Computed values

We ran rev-vdW-DF2 on trigonal HfS2 (hafnium disulphide) in No. 164 (1T polytype, in shear on (0001) along [1-100], other stresses relaxed) (remark: the same calculation in r2SCAN+rVV10 missed its lab check; the indices depend on the axes' setting, which may be turned 180° about c from the usual one) and found that its ideal shear strength (first peak of the true stress) is 0.48 GPa.
We ran rev-vdW-DF2 on the band of the Al-C stretch of CH3 bonded to Al (mixed with the rock of CH3 bonded to Al; one mode per cell) at the reacting site after the step AlMe3 → AlMe2* + Me* on pristine Rh(111) slab (1.0 nm² cell) (remark: such values missed their lab check in r2SCAN+rVV10; the product may have lower forms) and found that its harmonic wavenumber is 668 cm-1.
When W solute atom at the [1-10]-axis Σ11 symmetric tilt CSL boundary on the (332) plane of fcc Cu (substituting for Cu 0.7 Å from the boundary plane, one solute atom per 1.20 nm²) is calculated with DFT-r2SCAN (remark: this method missed its lab check), the segregation energy from a substitutional site in bulk Cu (negative if bound) is -0.11 eV.
When a surface Zn atom (bonded to 4 O; 1.4 Å below the adsorbate-free surface's top heavy atom) beside intact adsorbed ZnEt2 on hydroxylated wurtzite ZnO(0001), with 5.6 bridging OH per nm² (coverage 0.92 per nm²) is calculated with r²SCAN+rVV10 (remark: the slab has an unscreened polarization field; at best metastable, as a reacted form is lower; a bond of the surface opens), the shortest bond length Zn-O is 1.94 Å and the longest bond length Zn-O is 2.10 Å.
We ran RPBE//rev-vdW-DF2 on the surface step Ru(CO)4(ads) → Ru(CO)3(ads) + CO(ads) on RuSi(110) (CsCl type, Ru/Si termination) with 14.4 preadsorbed Si per nm² (0.97 nm² cell) (remark: the clean surface's value is doubtful) and found that its energy of the transition state less that on the clean surface, both relative to the gas is 1.36 eV.
We ran DFT-r2SCAN on an O atom (bonded to 3 In and 1 Ga; to 2 In and 1 Ga without the defect; 2.74 Å from the defect) at an O vacancy with one H 2.6 Å away (charge -1; as H on metal; the missing O was bonded to 2 In and 1 Ga; the metals nearest to the vacant site are In at 1.4 Å, In at 1.9 Å, Ga at 2.2 Å, In at 3.4 Å and In at 3.4 Å) in amorphous In-Ga mixed oxide with a molar In-to-Ga ratio of 2:1 (remark: such values missed their lab check; a learned potential made the glass; metals trap two of the electrons, and in HSE06 such forms are almost never as stable as charge +1; the sign means little, as η is near 1) and found that its quadrupole coupling C_Q of ¹⁷O is 2.67 MHz and its field-gradient asymmetry η is 0.95.
When the O atom (of those within 4 Å) whose 1s level changes most at an O vacancy (charge 0) in amorphous In-Zn oxide (In:Zn = 2:1) is calculated with r²SCAN with a full core hole (remark: such values missed their lab check; a learned potential made the glass; some sites may ionize in a larger cell; some sites aren't minima in HSE06; some sites include a lasting rearrangement of the glass), the onset of the O K-edge absorption (where the cross-section reaches 0.25 Mb, with 1 eV broadening, calibrated to ZnO's measured peak, mean over 23 sites) is 531.11 eV, the onset of the O K-edge absorption (where the cross-section reaches 0.25 Mb, with 1 eV broadening, calibrated to ZnO's measured peak, lowest of 23 sites) is 530.00 eV, the onset of the O K-edge absorption (where the cross-section reaches 0.25 Mb, with 1 eV broadening, calibrated to ZnO's measured peak, highest of 23 sites) is 532.20 eV, the scatter (1σ) of the onset of the O K-edge absorption (over 23 sites) is 0.46 eV, the onset of the O K-edge absorption (where the cross-section reaches 0.25 Mb, with 1 eV broadening, calibrated to ZnO's measured peak, mean over the 7 sites where it's bonded to 3 In) is 530.73 eV and the onset of the O K-edge absorption (where the cross-section reaches 0.25 Mb, with 1 eV broadening, calibrated to ZnO's measured peak, mean over the 6 sites where it's bonded to 3 In and 1 Zn) is 531.56 eV.
We ran RPBE//rev-vdW-DF2 on the reaction Ni(dmap)2(g) + CH3CH(CH3)OH(g) → Ni(s) + CH3C(CH3)O(g) + 2 HCN(g) + 2 CO(g) + 6 CH4(g) (dmap: 1-dimethylamino-2-propoxide) (remark: this method missed its lab check, putting depositions too far uphill) and found that its electronic reaction energy is -0.15 eV, its reaction free energy with each gas at 1 bar (200 °C) is -8.00 eV, its reaction free energy with each gas at 1 bar (300 °C) is -9.45 eV and its reaction free energy with each gas at 1 bar (400 °C) is -10.88 eV.
When an arsenic-on-nitrogen substitution paired with an arsenic-on-nitrogen substitution in GaN (gallium(III) nitride) (net spin 0 μB at charge +2 and 1 μB at charge +1) is calculated with DFT-HSE06, the mass-weighted displacement ΔQ between the charge states (+2/+1) is 3.85 amu^½ Å and the largest displacement of an atom between the charge states (+2/+1) is 0.25 Å.
When an O atom (bonded to 3 Al at 1.75 to 1.89 Å; 4.4 Å from the defect's centre; 1.0 Å into the amorphous Al2O3 from the interface) at an O vacancy (charge +2; 1.0 Å into the amorphous Al2O3 from the interface) in a stack of a-Al2O3/β-Ga2O3(-201) is calculated with PBEsol ΔSCF on HSE06 geometries (remark: atoms' shifts narrowly missed their lab check; one small model of the interface; the glass has partly ordered), the core-level O 1s binding-energy shift (relative to the same atom without the defect) is 1.35 eV, the initial-state part of the O 1s shift (relative to the same atom without the defect) is 0.98 eV and the final-state (screening) part of the O 1s shift (relative to the same atom without the defect) is 0.37 eV.
When the reaction Si-O + H2S → Si-SH + H-O of one molecule with one Si-O bond in phosphosilicate glass (P/Si molar ratio 0.125, simulated as Si32P4O74) (at one 1.61 Å bond picked as typical, with the attacked Si bonded to 4 O, and the leaving O to 2 Si at an angle of 158° to the bond) is calculated with r²SCAN+rVV10 (remark: the glass is a bond-switching model), the calculated gap of the cell at Γ (before the molecule comes) is 5.77 eV, the calculated gap of the cell at Γ (with the molecule beside it, before it reacts) is 4.62 eV, the calculated gap of the cell at Γ (at the transition state) is 4.72 eV and the calculated gap of the cell at Γ (in the product) is 4.86 eV.
We ran LAK on r²SCAN geometries on a Zn atom (bonded to 4 O; 3.62 Å from the defect) at an O vacancy holding one H (charge -1; as H on metal; the missing O was bonded to 1 In, 1 Ga and 1 Zn; nearest metals Ga at 1.8 Å, Zn at 1.9 Å, Zn at 2.5 Å, In at 2.7 Å and Ga at 3.6 Å) in amorphous mixed oxide of indium, gallium and zinc in the atomic proportions 2:1:2 (remark: such values missed their lab check; a learned potential made the glass; it may ionize in a larger cell; metals trap two of the electrons, and in HSE06 such forms are almost never as stable as charge +1) and found that its quadrupole coupling C_Q of ⁶⁷Zn is 20.1 MHz.